Simulation summary

Crystal  Space group  System  Method  Result
hafnium osmium phosphide (HfOsP)  P6̄2m  -  HSEsol  density of states within about 0.2 eV of the Fermi level 0.449 states/eV per atom
InGa2N3  P3m1  +2.4% biaxial strain in the (0001) plane  r²SCAN  energy relative to the unstrained cell 15.51 meV/atom; mean in-plane stress, positive in tension 7.865 GPa